According to PBEsol, a (101) slab of PtFeTa4 (P4/mcc) (thickness t = 5.9 Å) has a specific surface energy of 2.89 J/m².

According to HSE06, a (100) slab of HgCd2Te3 (approximately 14 Å in thickness, {11-20}-oriented with respect to the parent hexagonal axes) has a computed smallest direct gap of 1.770 eV.

At the r2SCAN level, a (100) slab of GaLa5Se4 (I4/m) (thickness t = 14.4 Å) shows a work function Φ of 2.43 eV.

According to PBEsol, Co4RuSi5 (Cmmm) has an average DOS within approximately ±0.4 eV of the Fermi level of 0.622 states/eV per atom, a spin polarisation in the vicinity of the Fermi level of -13.39 % and a maximum site-projected spin moment of 0.453 μ_B.